First-principles data

1. (110)-oriented 180° domain boundary in polar orthorhombic ZrO2, space group Pca2_1, with the tetragonal pattern kept and the polar layers shifted by half a cell: LDA on r2SCAN+rVV10 geometries (remark: not checked against measurements) EDW 345.7 mJ/m², barrier for the whole wall to move one step, with oxygen staying in its cation tetrahedron 12.1 mJ/m²